DFT results

Ni4Zn in I4/m, #87
functional: optPBE-vdW
remark: doubtful: it includes the strain energy of another functional's geometry
ΔHf: -0.08 eV/atom

Na4SiCN4 in C2/m
functional: SevenNet-0 (machine-learned potential)
remark: doubtful
ΔHf: -0.29 eV/atom

Ta4Mn6NiAu in P-3m1, #164
functional: PBEsol
ΔHf: -0.21 eV/atom

Fr3IrF6 in Fm-3m, #225
functional: BEEF-vdW
remark: doubtful: it includes the strain energy of another functional's geometry
ΔHf: -2.32 eV/atom

SrCuPtGe2 in I-4m2, #119
functional: r²SCAN
ΔHf: -0.60 eV/atom

Co3Ga2Al2 in R-3m, #166
functional: BEEF-vdW
remark: doubtful: it includes the strain energy of another functional's geometry
ΔHf: -0.35 eV/atom

Hf4Ti3CN6 in R3m
functional: LDA
remark: doubtful: it includes the strain energy of another functional's geometry
ΔHf: -2.19 eV/atom

lanthanum orthoantimonate (LaSbO4) in I41/a, #88
functional: mBEEF
remark: doubtful: it includes the strain energy of another functional's geometry
ΔHf: -2.60 eV/atom

K2N2F in C2/m, #12
functional: PET-MAD-S 1.6 (machine-learned potential)
ΔHf: -1.30 eV/atom

Cs2ZnCl4F in P4/mmm
functional: PBEsol
ΔHf: -1.56 eV/atom

Ti3Co2Cu in P4/mmm, #123
functional: PBEsol
ΔHf: -0.30 eV/atom

hafnium zirconate (HfZrO4) in P4/nbm, #125
functional: TM
remark: doubtful: it includes the strain energy of another functional's geometry
ΔHf: -3.57 eV/atom

Nb2RhAu2 in Immm, #71
functional: MS-PBEl
remark: doubtful: it includes the strain energy of another functional's geometry
ΔHf: -0.32 eV/atom

La2Pd3AgP4 in P-4m2, #115
functional: HSE06
ΔHf: -1.03 eV/atom

Ba4Sn3GeO12 in P1, #1
functional: SevenNet-0+D3(BJ) (machine-learned potential)
ΔHf: -2.26 eV/atom

BaFeRhAs2 in I-4m2, #119
functional: SevenNet-0 (machine-learned potential)
ΔHf: -0.74 eV/atom